First-principles data

Compound, Symmetry, System, Theory, Remark, Result
"dehydrated amorphous SiO2 with strained, exposed Si sites and 1.4 free OH/nm²", -, "surface Si atom (bonded to 4 O, and to N of the adsorbate; 1.5 Å below the adsorbate-free surface's top heavy atom) beside intact adsorbed BuNH2, coverage 0.69 per nm²", r2SCAN+rVV10, "one small patch, and a learned potential made the glass; the surface is metastable, as it has a lower form", smallest bonded Si–O distance 1.69 Å; maximum bond distance r_max(Si–O) 1.75 Å; substrate–adsorbate bond distance d(Si–N) 1.89 Å
gas-phase protolysis Ir(MeCp)(cod) + HCl → Ir(cod)Cl + MeCpH, -, "MeCpH: 1-methylcyclopentadiene, cod: 1,5-cyclooctadiene", transition-state theory with Eckart tunneling on r2SCAN-D4//ωB97X-D3(BJ), the same calculation in ωB97M-V missed its lab check on rates, log10(k∞/cm³ molecule⁻¹ s⁻¹) at 100 °C -24.8; log10(k∞/cm³ molecule⁻¹ s⁻¹) at 200 °C -22.5; log10(k∞/cm³ molecule⁻¹ s⁻¹) at 300 °C -20.9; log10(k∞/cm³ molecule⁻¹ s⁻¹) at 400 °C -19.8
"theta-Al2O3 (001) slab model (space group C2/m, 6 cation layers, no substrate)", -, "indexed on a 11.8 × 2.9 × 5.6 Å cell, 2×1 cell, with 1 × (O replaced by 2 Cl) on each face per 34 Å² cell", r2SCAN+rVV10, the same calculation in HSE06 missed its lab check; the k-mesh can miss a band edge, IE from the bulk valence band edge (two-face mean) 8.58 eV
H interstitial in low-density amorphous InGaZnO4 (4.75 g/cm³), -, mean over sites, HISS, "a learned potential made the glass; only 16 of 32 sites gave a value; leaves out levels buried in the valence band, so may be too shallow", "filled H KS level vs. CBM, -1 charge state -2.92 eV"
product complex of the gas-phase reaction WF6 + Si(OH)(CH3)(OSiH3)2 → W(OSi(CH3)(OSiH3)2)F5 + HF, -, singlet; second reactant: a molecular model of a silanol beside a methyl; surface modeled: a low-k organosilicate, ωB97X-D3(BJ), -, tungsten–fluorine distance for the bond that the reaction cleaves 3.83 Å; W-F Mayer bond order (bond broken by the reaction) 0.02; hydrogen–oxygen distance for the bond that the reaction cleaves 2.83 Å; H-O Mayer bond order (bond broken by the reaction) 0.00; r(W–O) for the bond made in the reaction 1.80 Å; MBO of the W–O bond that forms in the reaction 1.37
an intermediate of the gas-phase ligand exchange Mo(N(CH3)2)4 + SiH2Cl2 → Mo(N(CH3)2)3Cl + SiH2ClN(CH3)2, -, "singlet, with both the old and the new bonds, off the path", PW6B95-D3(BJ)//ωB97X-D3(BJ), not checked against measurements, enthalpy change from the free reactants at 298 K -34.7 kJ mol⁻¹
nickel monoaluminide (NiAl), "Pm-3m, #221", stoichiometric crystal, RPBE + transition-state theory with r2SCAN vibrations, the same calculation in r2SCAN missed its lab check on diffusion in compounds; a lower path may exist, "local Arrhenius slope at 300 °C, as an activation energy, of the net-transport (not tracer) diffusivity of Ni 3.01 eV; log10 of the mass-transport (non-tracer) diffusion coefficient of Ni in cm²/s at 100 °C -40.8; log10 of the mass-transport (non-tracer) diffusion coefficient of Ni in cm²/s at 300 °C -26.6; log10 of the mass-transport (non-tracer) diffusion coefficient of Ni in cm²/s at 400 °C -22.7"
gaseous SiOCl2, -, name: dichlorooxosilicon, r2SCAN-D4//ωB97X-D3(BJ), not checked against measurements, vertical EA 0.42 eV; EA (adiabatic) 1.95 eV; anion VDE 3.13 eV
CH3 adsorbed on Si-terminated IrSi(011) (axes b < a < c), -, -, r2SCAN+rVV10//rev-vdW-DF2, the same calculation in rev-vdW-DF2 missed its lab check, Ead (negative = bound) -2.71 eV; ΔE_form (ref. CH4(g) and H2(g)) -0.37 eV
the gas-phase dissociative ionization e⁻ + RhH(PF3)3 → RhH(PF3)2 + PF3⁺ + 2 e⁻, -, -, ωB97M-V//ωB97X-D3(BJ), not checked against measurements, thermochemical threshold at 0 K 13.06 eV
Cu adatom on a freestanding h-BN monolayer, -, -, HSE06, not checked against measurements, "defect formation energy in the neutral charge state, with the Cu chemical potential set by fcc Cu 3.04 eV"
ethylcyclopentadienyl on the Mo(110) surface, -, 1.75 nm² cell, rev-vdW-DF2, -, Φ at 2.3 adsorbates per nm² 3.34 eV; layer-averaged Bader charge of the adsorbates at a surface density of 2.3 nm⁻² -1.15 e; Φ at 2.9 adsorbates per nm² 3.39 eV; layer-averaged Bader charge of the adsorbates at a surface density of 2.9 nm⁻² -1.11 e; Φ at 3.4 adsorbates per nm² 3.38 eV; layer-averaged Bader charge of the adsorbates at a surface density of 3.4 nm⁻² -1.10 e
HfO2 in the tetragonal P42/nmc phase with 6.25% calcium and 6.25% molybdenum substitution on the cation sublattice, -, "stress-free, one quasi-random Hf28Ca2Mo2O64 cell", LDA, "the same calculation in r2SCAN+rVV10 missed its lab check; the tetragonal cell is distorted, and is tetragonal only on average; the cell is held, and may deform if free", "mean static relative permittivity at constant strain 29.0; smallest eigenvalue of the static εr tensor at zero strain change 21.5; intermediate principal low-frequency dielectric constant at constant strain, ionic plus electronic 29.4; maximum principal value of the clamped static dielectric tensor (constant strain) 36.2"
H-covered Ge(110), -, "reaction SiHCl3(g) + H* → SiHCl2* + HCl(g) (exchange with a surface group; the two bonds swap partners) at a surface Ge atom, 1.36 nm² cell", transition-state theory on rev-vdW-DF2//r2SCAN+rVV10, not checked against measurements, "lg(r/s⁻¹) per free surface site, gas → TS, 1 Torr, 300 °C -13.9; lg(r/s⁻¹) per free surface site, gas → TS, 1 Torr, 400 °C -11.5; lg(r/s⁻¹) per free surface site, gas → TS, 1 Torr, 500 °C -9.7; base-10 logarithm of the rate constant (s⁻¹) at 300 °C, with the adsorbed state as the initial state -4.7; base-10 logarithm of the rate constant (s⁻¹) at 400 °C, with the adsorbed state as the initial state -2.1; base-10 logarithm of the rate constant (s⁻¹) at 500 °C, with the adsorbed state as the initial state -0.2"
gas-phase dissociative electron attachment e⁻ + MoO2MeCl → Mo(O)MeCl⁻ + O, -, -, CCSD(T)//ωB97X-D3(BJ), not checked against measurements; some of this molecule's thresholds have a large triples correction, thermochemical threshold at 0 K 4.90 eV
SiBrCl2 surface species on C54-TiSi2(131) with Si and Ti in the outermost layer (axis lengths a < b < c), -, -, r2SCAN+rVV10//rev-vdW-DF2, the same calculation in rev-vdW-DF2 missed its lab check, "formation energy relative to HCl(g), SiH4(g), HBr(g) and H2(g) -4.63 eV"